B3LYP-D4/C-PCM gives the first intermediate in the aqueous cleavage of the Si-Si bond of SiF2-Si on an edge of a ten-atom cage cut from silicon and capped with H, as on a (100) face (a cluster model of silicon) by F⁻ (3 further explicit waters, etchant at 1 mol/L, associative path; at this point: adduct) a silicon–silicon separation along the bond to the leaving group of 2.363 Å. B3LYP-D4/C-PCM gives the intermediate in the aqueous oxidation of the Si-Si bond of Si(OH)-Si under the dimer of a nine-atom cage cut from Si(100) and capped with H (a cluster model of silicon) by H2O2 (3 further explicit waters, etchant at 1 mol/L, multistep oxidation; at this point: adduct) a silicon–silicon separation along the bond to the leaving group of 2.384 Å. B3LYP-D4/C-PCM predicts that the first intermediate in the aqueous oxidation of the Si-Si bond of Si(SiH3)(OH)2-SiH3 (a cluster model of silicon) by H2O2 (3 further explicit waters, etchant at 1 mol/L, multistep oxidation; at this point: adduct) has a silicon–silicon separation along the bond to the leaving group of 2.371 Å. B3LYP-D4/C-PCM predicts that the first transition state in the aqueous oxidation of the Si-Si bond of SiH2(OH)-SiH2F (a cluster model of silicon) by H2O2 (3 further explicit waters, etchant at 1 mol/L, multistep oxidation; at this point: Si-O forms and H transfer) has a silicon–silicon separation along the bond to the leaving group of 2.355 Å and an imaginary frequency magnitude of 474 cm-1. B3LYP-D4/C-PCM gives the intermediate in the aqueous cleavage of the Si-Si bond of SiHF2-SiH3 (a cluster model of silicon) by HF (3 further explicit waters, etchant at 1 mol/L, associative path; at this point: adduct) a silicon–silicon separation along the bond to the leaving group of 2.352 Å. B3LYP-D4/C-PCM predicts that the second transition state in the aqueous cleavage of the Si-Si bond of SiH2(OH)-SiH(SiH3)2 (a cluster model of silicon) by HF2⁻ (3 further explicit waters, etchant at 1 mol/L, associative path; at this point: Si-Si breaks) has a silicon–silicon separation along the bond to the leaving group of 3.143 Å and an imaginary frequency magnitude of 92 cm-1. B3LYP-D4/C-PCM predicts that Si(SiH3)2(OH)-SiH3 in water (reactant state, dash marks the bond to be attacked) has a silicon–silicon separation along the bond to the leaving group of 2.355 Å. B3LYP-D4/C-PCM predicts that aqueous Si(OH)3-SiH2CH3 (before any attack on the bond shown by the dash) has a silicon–silicon separation along the bond to the leaving group of 2.340 Å. B3LYP-D4/C-PCM predicts that the second transition state in the aqueous cleavage of the Si-Si bond of Si(OH)2-Si on an edge of a ten-atom cage cut from silicon and capped with H, as on a (100) face (a cluster model of silicon) by OH⁻ (3 further explicit waters, etchant at 1 mol/L, associative path; at this point: Si-Si breaks) has a silicon–silicon separation along the bond to the leaving group of 2.999 Å and an imaginary frequency magnitude of 65 cm-1. B3LYP-D4/C-PCM predicts that the intermediate in the aqueous oxidation of the Si-Si bond of Si(SiH3)(OH)2-SiH3 (a cluster model of silicon) by H2O2 with HCl (3 further explicit waters, etchant at 1 mol/L, its parts already together, multistep oxidation; at this point: adduct) has a silicon–silicon separation along the bond to the leaving group of 2.352 Å. B3LYP-D4/C-PCM predicts that the intermediate in the aqueous oxidation of the Si-Si bond of Si(OSiH3)2(SiH3)-SiH3 (a cluster model of silicon under its native oxide) by H2O2 (3 further explicit waters, etchant at 1 mol/L, multistep oxidation; at this point: adduct) has a silicon–silicon separation along the bond to the leaving group of 2.361 Å. B3LYP-D4/C-PCM gives the second transition state in the aqueous oxidation of the Si-Si bond of SiF2-Si on an edge of a ten-atom cage cut from silicon and capped with H, as on a (100) face (a cluster model of silicon) by peracetic acid (3 further explicit waters, etchant at 1 mol/L, multistep oxidation; at this point: Si-O forms, Si-Si breaks, O-O breaks and H transfer) a silicon–silicon separation along the bond to the leaving group of 2.444 Å and an imaginary frequency magnitude of 435 cm-1. B3LYP-D4/C-PCM gives the first intermediate in the aqueous cleavage of the Si-Si bond of SiHF-Si on an edge of a ten-atom cage cut from silicon and capped with H, as on a (100) face (a cluster model of silicon) by OH⁻ (3 further explicit waters, etchant at 1 mol/L, associative path; at this point: adduct) a silicon–silicon separation along the bond to the leaving group of 2.367 Å, a d(Si–O) of the new bond of 1.709 Å and an angle between the newly bound group and the leaving group at the reaction center of 123 °. B3LYP-D4/C-PCM predicts that the first transition state in the aqueous cleavage of the Si-Si bond of SiH2(OH)-SiH2SiH3 (a cluster model of silicon) by F⁻ (3 further explicit waters, etchant at 1 mol/L, associative path; at this point: Si-F forms) has a silicon–silicon separation along the bond to the leaving group of 2.344 Å, an imaginary frequency magnitude of 66 cm-1, a silicon–fluorine separation along the forming bond of 2.381 Å and an entering group–reaction centre–leaving group angle of 80 °. B3LYP-D4/C-PCM gives the second intermediate in the aqueous cleavage of the Si-Si bond of Si(AsH2)(SiH3)(OH)-SiH3 (a cluster model of silicon with arsenic) by OH⁻ (3 further explicit waters, etchant at 1 mol/L, associative path; at this point: with the bond broken and a new group on the center) a silicon–silicon separation along the bond to the leaving group of 4.119 Å. B3LYP-D4/C-PCM gives the intermediate in the aqueous oxidation of the Si-Si bond of Si(SiH3)2(OH)-SiH3 (a cluster model of silicon) by HO2⁻ (no further explicit waters, etchant at 1 mol/L, multistep oxidation; at this point: adduct) a silicon–silicon separation along the bond to the leaving group of 2.383 Å. ωB97X-D3(BJ) predicts that the gas-phase reaction Si(CH3)2(N(CH3)2)2 + SiH(OSiH3)3 → Si(CH3)2(N(CH3)2)(Si(OSiH3)3) + HN(CH3)2 (second reactant: a molecular model of a hydride; surface modeled: silica) has a Si-Si distance (new bond in the first product) of 2.32 Å, a Si-Si Mayer bond order (new bond in the first product) of 0.89, a Hirshfeld (stockholder) charge on the silicon atom at the site of reaction in the first product of 0.32 e, a length of the new hydrogen–nitrogen bond in the second reaction product of 1.01 Å and a second-product Mayer bond order for the newly created H–N bond of 0.98. B3LYP-D4/C-PCM predicts that the first intermediate in the aqueous cleavage of the Si-Si bond of Si(OH)F2-SiH3 (a cluster model of silicon) by F⁻ (3 further explicit waters, etchant at 1 mol/L, associative path; at this point: adduct) has a silicon–silicon separation along the bond to the leaving group of 2.348 Å. B3LYP-D4/C-PCM predicts that the first intermediate in the aqueous cleavage of the Si-Si bond of Si(SiH3)2(OH)-SiH3 (a cluster model of silicon) by HF2⁻ (2 further explicit waters, etchant at 1 mol/L, associative path; at this point: adduct) has a silicon–silicon separation along the bond to the leaving group of 2.350 Å, a d(Si–F) of the new bond of 1.891 Å and an angle between the newly bound group and the leaving group at the reaction center of 86 °. B3LYP-D4/C-PCM gives the transition state in the aqueous cleavage of the Si-Si bond of SiH(SiH3)2-SiH3 (a cluster model of silicon) by H3PO4 (3 further explicit waters, etchant at 1 mol/L, direct path with no adduct; at this point: Si-O forms, Si-Si breaks and 2 H transfers) a silicon–silicon separation along the bond to the leaving group of 3.407 Å, an imaginary frequency magnitude of 209 cm-1, a silicon–oxygen separation along the forming bond of 1.738 Å and an entering group–reaction centre–leaving group angle of 176 °. B3LYP-D4/C-PCM predicts that the fourth transition state in the aqueous cleavage of the Si-Si bond of Si(OH)3-SiH3 (a cluster model of silicon) by HF2⁻ with NH4⁺ (3 further explicit waters, etchant at 1 mol/L, its parts already together, associative path; at this point: 2 H transfers) has a silicon–silicon separation along the bond to the leaving group of 4.868 Å and an imaginary frequency magnitude of 390 cm-1. B3LYP-D4/C-PCM predicts that the second intermediate in the aqueous cleavage of the Si-Si bond of SiH2(OH)-SiH2PH2 (a cluster model of phosphorus-doped silicon) by HF2⁻ (3 further explicit waters, etchant at 1 mol/L, associative path; at this point: with the bond broken and a new group on the center) has a silicon–silicon separation along the bond to the leaving group of 4.082 Å, a d(Si–F) of the new bond of 1.636 Å and an angle between the newly bound group and the leaving group at the reaction center of 91 °. B3LYP-D4/C-PCM gives the second transition state in the aqueous oxidation of the Si-Si bond of Si(SiH3)2F-SiH3 (a cluster model of silicon) by H2O2 (3 further explicit waters, etchant at 1 mol/L, multistep oxidation; at this point: Si-O forms, Si-Si breaks, O-O breaks and H transfer) a silicon–silicon separation along the bond to the leaving group of 2.460 Å and an imaginary frequency magnitude of 148 cm-1. B3LYP-D4/C-PCM predicts that the second transition state in the aqueous oxidation of the Si-Si bond of SiH(OH)2-SiH3 (a cluster model of silicon) by peracetic acid (3 further explicit waters, etchant at 1 mol/L, multistep oxidation; at this point: Si-O forms, Si-Si breaks, O-O breaks and H transfer) has a silicon–silicon separation along the bond to the leaving group of 2.401 Å and an imaginary frequency magnitude of 120 cm-1. B3LYP-D4/C-PCM predicts that the second transition state in the aqueous oxidation of the Si-Si bond of SiH2(OH)-Si(SiH3)2GeH3 (a cluster model of SiGe) by H2O2 (3 further explicit waters, etchant at 1 mol/L, multistep oxidation; at this point: H transfer) has a silicon–silicon separation along the bond to the leaving group of 2.393 Å and an imaginary frequency magnitude of 519 cm-1. B3LYP-D4/C-PCM gives the intermediate in the aqueous oxidation of the Si-Si bond of Si(SiH3)2(OH)-SiH3 (a cluster model of silicon) by H2O2 with F⁻ (3 further explicit waters, etchant at 1 mol/L, its parts already together, multistep oxidation; at this point: with the bond whole) a silicon–silicon separation along the bond to the leaving group of 2.342 Å. B3LYP-D4/C-PCM gives the first transition state in the aqueous cleavage of the Si-Si bond of Si(OH)3-SiH3 (a cluster model of silicon) by HF2⁻ (4 further explicit waters, etchant at 1 mol/L, associative path; at this point: Si-F forms) a silicon–silicon separation along the bond to the leaving group of 2.331 Å, an imaginary frequency magnitude of 101 cm-1, a silicon–fluorine separation along the forming bond of 2.134 Å and an entering group–reaction centre–leaving group angle of 79 °. B3LYP-D4/C-PCM predicts that the intermediate in the aqueous oxidation of the Si-Si bond of Si(SiH3)(PH2)(OH)-SiH3 (a cluster model of silicon with phosphorus) by HO2⁻ (3 further explicit waters, etchant at 1 mol/L, multistep oxidation; at this point: adduct) has a silicon–silicon separation along the bond to the leaving group of 2.357 Å. B3LYP-D4/C-PCM gives the first transition state in the aqueous oxidation of the Si-Si bond of Si(SiH3)(CH3)(OH)-SiH3 (a cluster model of silicon with carbon) by HO2⁻ (3 further explicit waters, etchant at 1 mol/L, multistep oxidation; at this point: Si-O forms) a silicon–silicon separation along the bond to the leaving group of 2.355 Å, an imaginary frequency magnitude of 63 cm-1, a silicon–oxygen separation along the forming bond of 2.406 Å and an entering group–reaction centre–leaving group angle of 81 °. ωB97X-D3(BJ) predicts that an intermediate of the gas-phase oxidative addition Rh(MeCp) + Si2H6 → Rh(MeCp)(SiH3)2 (triplet state, old and new bonds both present) has a bond length d_Si–Si of the cleaving bond of 2.30 Å, a Mayer bond order of the breaking Si–Si bond of 0.92, a Rh-Si distance, shorter of the reaction's new bonds of 2.49 Å, a Mayer BO of the shorter Rh-Si bond created by the reaction of 0.48, a bond distance d_Rh–Si of the longer bond created by the reaction of 2.50 Å and a MBO of the longer Rh–Si bond formed by the reaction of 0.46. B3LYP-D4/C-PCM gives the first transition state in the aqueous oxidation of the Si-Si bond of Si(OH)-Si at a corner of a ten-atom cage cut from silicon and capped with H, as on a (111) face (a cluster model of silicon) by H2O2 (3 further explicit waters, etchant at 1 mol/L, multistep oxidation; at this point: Si-O forms and H transfer) a silicon–silicon separation along the bond to the leaving group of 2.362 Å, an imaginary frequency magnitude of 260 cm-1, a silicon–oxygen separation along the forming bond of 2.017 Å and an entering group–reaction centre–leaving group angle of 85 °. B3LYP-D4/C-PCM predicts that the first intermediate in the aqueous cleavage of the Si-Si bond of SiH(OH)-SiH2 in the ring SiH(OH)(SiH2)4 (a cluster model of amorphous silicon) by HF (3 further explicit waters, etchant at 1 mol/L, associative path; at this point: adduct) has a silicon–silicon separation along the bond to the leaving group of 2.352 Å, a d(Si–F) of the new bond of 1.800 Å and an angle between the newly bound group and the leaving group at the reaction center of 94 °.